Calculated properties

AlSb (space group F-43m), Al knock-on, 144-atom simulation box at 0 K, individual trajectory at recoil energy 9.95 eV, 4 bonded Sb neighbours, impulse along [-1 1 0.2] at 43° to the direction towards one of them, Al atom 4.3 Å forward along the recoil axis and 0.6 Å off it by r2SCAN molecular dynamics -> t(E_pot,max) 174.9 fs, PKA displacement magnitude Δr at maximum E_pot 5.29 Å, closest approach between any two aluminum atoms in the cell 2.57 Å, minimum Al–Sb distance reached in the cell 2.10 Å, closest approach between any two antimony atoms in the cell 3.35 Å